Calculated properties

ScAl$_{3}$N$_{4}$ in Amm2, orthorhombic, P = 5 GPa by vdW-DF-cx → calculated band gap 2.8 eV